{"formula": "Mg11ZnP4N4", "sg": "P1, triclinic", "xc": "r²SCAN, without spin-orbit coupling, at 300 K", "electron density-of-states effective mass [m_e]": 0.33, "m*_DOS,h [m_e]": 0.67}